formula; symmetry; theory; result; experimental value
Na3AlF6; P-31c; r2SCAN+rVV10; "mass per unit volume 2.77 g cm⁻³; energy above the lowest-energy combination of other phases 23 meV/atom; cohesive energy of the solid 4.66 eV atom⁻¹"; Na3AlF6 (cryolite, monoclinic, P21/c): density = 2.9 g/cm³
tetragonal Ni2BH; I4/mcm, No. 140; r2SCAN meta-GGA; "mass per unit volume 7.64 g cm⁻³; cohesive energy of the solid 4.56 eV atom⁻¹; DOS at the Fermi level 0.191 per eV per atom"; -
Y2O2S; P63/mmc; r2SCAN meta-GGA; "mass per unit volume 4.86 g cm⁻³; energy above the lowest-energy combination of other phases 12 meV/atom; cohesive energy of the solid 6.88 eV atom⁻¹"; Y2O2S (P-3m1): density = 4.86 g/cm³
Sr4Se3S; R-3m; r2SCAN+rVV10; "mass per unit volume 4.35 g cm⁻³; energy above the lowest-energy combination of other phases 4 meV/atom; cohesive energy of the solid 4.78 eV atom⁻¹"; -
tetragonal Mg2IrH4; I4/mmm, No. 139; r2SCAN meta-GGA; "mass per unit volume 5.87 g cm⁻³; energy above the lowest-energy combination of other phases 2 meV/atom; cohesive energy of the solid 3.27 eV atom⁻¹; DOS at the Fermi level 0.13 per eV per atom"; -
tetragonal RhPd2H2; I4/mmm, No. 139; r2SCAN meta-GGA; "mass per unit volume 10.74 g cm⁻³; energy above the lowest-energy combination of other phases 125 meV/atom; cohesive energy of the solid 3.62 eV atom⁻¹; DOS at the Fermi level 0.57 per eV per atom"; -
L12 Ni3Cu; -; r2SCAN meta-GGA; "mass per unit volume 9.30 g cm⁻³; energy above the lowest-energy combination of other phases 54 meV/atom; cohesive energy of the solid 4.41 eV atom⁻¹; DOS at the Fermi level 0.83 per eV per atom"; -
orthorhombic Na5PS4I2; Amm2, No. 38; r2SCAN+rVV10; "mass per unit volume 2.73 g cm⁻³; cohesive energy of the solid 3.15 eV atom⁻¹"; -
Na21Ba5B24; P4/mmm; r2SCAN meta-GGA; "mass per unit volume 2.05 g cm⁻³; energy above the lowest-energy combination of other phases 23 meV/atom; cohesive energy of the solid 3.89 eV atom⁻¹; DOS at the Fermi level 0.22 per eV per atom"; -
K2Li3LuO4; P-1; r2SCAN meta-GGA; "mass per unit volume 4.08 g cm⁻³; energy above the lowest-energy combination of other phases 64 meV/atom; cohesive energy of the solid 4.42 eV atom⁻¹"; -
orthorhombic LiMg2AgIn2; Pmma, No. 51; r2SCAN meta-GGA; "mass per unit volume 5.43 g cm⁻³; cohesive energy of the solid 2.28 eV atom⁻¹; DOS at the Fermi level 0.334 per eV per atom"; -
tetragonal YOBr; P4/nmm, No. 129; r2SCAN meta-GGA; "mass per unit volume 4.85 g cm⁻³; energy above the lowest-energy combination of other phases -91 meV/atom; cohesive energy of the solid 6.00 eV atom⁻¹"; -